Formula & Space group & System & Functional & Remark & Result \\
\hline
titanium nitride & Fm$\bar{3}$m & substitutional C on the N site at the coherent (111) twin boundary with the mirror plane on the cation layer & RPBE on r2SCAN geometries & not checked against measurements; the reference site may not be converged & segregation energy (on the site nearest the fault plane, negative if bound) 0.078 eV; segregation energy (on the lowest site near the fault, negative if bound) -0.017 eV \\
dissociative electron attachment to gas-phase CrOF$_{4}$ yielding CrF$_{4}$⁻ + O & - & - & PBE0-D3(BJ)//ωB97X-D3(BJ) & not checked against measurements & thermochemical threshold energy at 0 K -1.92 eV \\
Ga3≡N• dangling bond near the SiO$_{2}$/polar GaN interfaces & - & 0.8 Å into the GaN from interface 2, the N face, (000-1), of GaN against SiO2, total charge 0, reaction: N• + H2 → N-H + H & LC-ωPBE & one path at one site in one model; not checked against measurements & reaction energy (final less initial state) -0.57 eV \\
Rh$_{3}$W & P6$_{3}$/mmc & r2SCAN lattice parameters and atomic positions & DFT-r2SCAN & - & ballistic conductance per area (across the (0001) plane) 0.781 ×10¹⁵ S/m²; ballistic conductance per area (across the (10-10) plane) 0.638 ×10¹⁵ S/m²; ballistic conductance per area (across the (11-20) plane) 0.631 ×10¹⁵ S/m²; ballistic conductance per area (across the (10-11) plane) 0.790 ×10¹⁵ S/m² \\
aqueous [MoO4]²⁻ & - & tetrahedral, singlet & B3LYP-D4/C-PCM with no outer waters & - & zero-point energy 28.4 kJ/mol; harmonic wavenumber of the symmetric stretch of the bonds to Mo 895 cm-1; coordination number of Mo 4 \\
amorphous InGaZnO$_{4}$ cooled from the melt at 3 K/ps & - & In atom (neighbours O at 2.16, 2.20, 2.22, 2.23, 2.39 and 2.42 Å; nearest metal Ga at 3.15 Å; 2.05 Å from the defect) at an O vacancy (charge +1; the missing O was bonded to 1 In, 1 Ga and 1 Zn; nearest metals Ga at 1.9 Å, In at 2.1 Å, Zn at 2.2 Å, Ga at 3.6 Å and Ga at 3.7 Å) & DFT-r2SCAN & a learned potential made the glass; this form is never the stable one in HSE06 & net s spin on the atom (in its PAW sphere) 0.009 electrons; net p spin on the atom (in its PAW sphere) 0.006 electrons; net d spin on the atom (in its PAW sphere) 0.003 electrons \\
In-Ga-Zn oxide (amorphous, 10:1:1 metal atomic ratio) & - & O atom (bonded to 3 In and 1 Zn; 3.10 Å from the defect) at an O vacancy holding one H (charge -1; as H on metal; the missing O was bonded to 3 In; nearest metals Ga at 1.6 Å, In at 2.1 Å, In at 2.1 Å, In at 2.2 Å and In at 3.9 Å) & HSE06 on r2SCAN geometries & such values missed their lab check; a learned potential made the glass; it may ionize in a larger cell; metals trap two of the electrons, and in HSE06 such forms are almost never as stable as charge +1 & quadrupole coupling C_Q of ¹⁷O 2.52 MHz \\
gaseous AlBr & - & 10 Pa diluted in 100 Pa N$_{2}$ & unimolecular rate theory on r2SCAN-D4//PBE0-D3(BJ) & the same calculation in ωB97M-V missed its lab check on main-group rates & log10 of an upper bound on the total one-step unimolecular decomposition rate in s⁻¹ (100 °C) -53.6; log10 of an upper bound on the total one-step unimolecular decomposition rate in s⁻¹ (200 °C) -40.8; log10 of an upper bound on the total one-step unimolecular decomposition rate in s⁻¹ (300 °C) -32.5; log10 of an upper bound on the total one-step unimolecular decomposition rate in s⁻¹ (400 °C) -26.7 \\
reaction AlH(NH$_{3}$)(g) + e⁻ → AlH⁻(g) + NH$_{3}$⁺(g) + e⁻ & - & - & PBE0-D3(BJ)//ωB97X-D3(BJ) & not checked against measurements & thermochemical threshold energy at 0 K 10.27 eV \\
an isolated pair of neutral N and Ag atoms & - & lowest electronic state found, relative to the separate atoms & scalar-relativistic PBE0 & not checked against measurements & interaction energy (1 Å apart) 43.79 eV; interaction energy (1.1 Å apart) 26.73 eV; interaction energy (1.2 Å apart) 16.08 eV; interaction energy (1.3 Å apart) 9.362 eV; interaction energy (1.4 Å apart) 5.121 eV; interaction energy (1.5 Å apart) 2.455 eV \\
RuOF$_{3}$ + SiH$_{3}$F abstraction channel of the gas-phase RuOF$_{4}$ + SiH$_{3}$ reaction & - & - & r2SCAN-D4//ωB97X-D3(BJ) & the same calculation in ωB97M-V missed its lab check on transition metals' reaction enthalpies & reaction enthalpy at 298 K -283.8 kJ/mol \\
gas-phase reaction IrCl2 → IrCl + Cl & - & - & a collision-limit estimate on ωB97M(2)//PBE0-D3(BJ) & not checked against measurements; spin-orbit coupling is treated only roughly & log10 of an upper bound on the high-pressure rate constant in s⁻¹ (200 °C) -26.9; log10 of an upper bound on the high-pressure rate constant in s⁻¹ (300 °C) -19.3; log10 of an upper bound on the high-pressure rate constant in s⁻¹ (400 °C) -13.9 \\
elementary step MoO$_{2}$Cl$_{2}$* + SiH$_{3}$* → MoO$_{2}$Cl* + SiH$_{3}$Cl* on Si-terminated Mo$_{3}$Si(110) & - & - & RPBE//rev-vdW-DF2 & - & activation barrier from the separately adsorbed reactants 0.81 eV \\
clean AlN(10$\bar{1}$0) & - & surface Al atom (bonded to 3 N, and to Ru of the adsorbate; 0.2 Å below the adsorbate-free surface's top heavy atom; one of 2 alike) beside intact adsorbed RuCp2, 1.08 nm⁻² coverage & r2SCAN+rVV10 & partly dissociated, with a bond stretched by over 18% & shortest bond length Al-N 1.81 Å; longest bond length Al-N 1.84 Å; bond length Al-Ru (to the adsorbate) 2.66 Å \\
amorphous ternary oxide containing indium and zinc in a mole ratio of 1 to 5 & - & interstitial H (charge 0; with a neutral H atom or a hole on O) & LAK on r2SCAN geometries & not checked against measurements; a learned potential made the glass; such forms are almost never the stable ones; some sites aren't minima in HSE06; some sites ionize in HSE06 & standard deviation of the whole ESR pattern from In, Ga and H hyperfine splittings (mean over 10 sites) 12.9 mT; standard deviation of the whole ESR pattern from In, Ga and H hyperfine splittings (lowest of 10 sites) 7.9 mT; standard deviation of the whole ESR pattern from In, Ga and H hyperfine splittings (highest of 10 sites) 23.5 mT; scatter (1σ) of the standard deviation of the whole ESR pattern from In, Ga and H hyperfine splittings (over 10 sites) 4.9 mT \\
O segregated at the fcc Cu Σ5 (310)[001] symmetric tilt GB & - & interstitially segregated, 4.95 solute atoms per square nanometre & DFT-r2SCAN & - & shortest O-Cu distance 1.93 Å; Bader charge of the O solute -1.13 e; expansion normal to the boundary, relative to the clean one 0.50 Å \\